First-principles data

rev-vdW-DF2 run on Sc(C2H5)Cp2 adsorbed on Al/Sc-terminated Al3Sc(111) (remark: some starts fell apart, so it may be short-lived) finished: Sc-H bond length within the adsorbate = 2.09 Å, longest C-C bond length within the adsorbate = 1.53 Å